Computed values

* trigonal yttrium oxycyanamide (P-3m1), (10-11) surface plane: DFT-r2SCAN E_surf 0.76 J/m²